DFT results

## Bi2VSbO8 (space group I-4)
r2SCAN results
formation energy: -1.74 eV/atom

## AsNO (space group P32)
r2SCAN results
formation energy: -0.20 eV/atom

## cubic GeSe
MACE-MPA-0 (machine-learned potential) results
formation energy: -0.22 eV/atom
experiment: GeSe (Pnma): formation enthalpy -50.3 kJ/mol (298.15 K)

## RbKAuAs (space group Ama2)
r2SCAN+SOC results
formation energy: -0.61 eV/atom

## BaPtInSn2 (space group Imm2)
PBEsol results
formation energy: -0.70 eV/atom

## Ca2LaTaO6 (space group R-3)
vdW-DF-cx results
remark: doubtful: it includes the strain energy of another functional's geometry
formation energy: -3.28 eV/atom

## PtZn2Ge (space group P63/mmc)
r2SCAN+SOC results
formation energy: -0.26 eV/atom

## CaMgZn2Al2 (space group P-3m1)
WC results
formation energy: -0.19 eV/atom